Task: estimate the r²SCAN result for calcite-type indium(III) borate.
Answer: rms vibrational amplitude of indium along a single axis at T = 0 K 0.032 Å, rms vibrational amplitude of boron along a single axis at T = 0 K 0.051 Å and rms vibrational amplitude of oxygen along a single axis at T = 0 K 0.054 Å